{"formula": "Nb6OsPd(312) surface", "sg": "Pm-3, No. 200", "xc": "DFT-r2SCAN", "surface energy [J/m²]": 2.69}
{"formula": "Zr4GaP(332) surface", "sg": "P4/mcc, No. 124", "xc": "r2SCAN+rVV10", "surface energy [J/m²]": 2.16}
{"formula": "CuInSiTe4(110) surface", "sg": "I-4, No. 82", "xc": "r2SCAN+rVV10", "surface energy [J/m²]": 0.51}
{"formula": "ZnGaAlO4(100) surface", "sg": "Cmcm, No. 63", "xc": "DFT-r2SCAN", "surface energy [J/m²]": 1.07}
{"formula": "AgCd2AlO4(230) surface", "sg": "Pmn2_1, No. 31", "xc": "DFT-r2SCAN", "remark": "perhaps lowered by a distortion", "surface energy [J/m²]": 0.81}
{"formula": "delafossite CuFeO2(01-12) surface", "xc": "DFT-r2SCAN", "surface energy [J/m²]": 0.70}
{"formula": "KIn2Bi3(112) surface", "sg": "P-42_1m, No. 113", "xc": "r2SCAN+rVV10", "surface energy [J/m²]": 0.42}
{"formula": "HfZrO4(010) surface", "sg": "P2_1/c, No. 14", "xc": "DFT-r2SCAN", "surface energy [J/m²]": 1.40}
{"formula": "PbMo6S8 Chevrel phase(21-31) surface", "xc": "DFT-r2SCAN", "surface energy [J/m²]": 0.53}
{"formula": "W2B", "sg": "I4/mcm", "case": "(312) surface", "xc": "RPBE", "surface energy [J/m²]": 3.10}
{"formula": "chalcopyrite MgGeSb2(211) surface", "xc": "r2SCAN+rVV10", "surface energy [J/m²]": 0.69}
{"formula": "Nb2Ni7(13-1) surface", "sg": "C2/m, No. 12", "case": "nonmagnetic calculation", "xc": "DFT-r2SCAN", "surface energy [J/m²]": 2.65}